[PET-OMAD-S (machine-learned potential)] NbTa2C3 (P-3m1, trigonal), neutral C monovacancy (next to 6 Ta), 24-atom cell, from the pure elements: E_f = 0.50 eV
[PBE+D3(BJ)] TiWS2Te2 (P-6m2, hexagonal), neutral Te on the Ti site, 24-atom cell, from the pure elements: E_f = 4.34 eV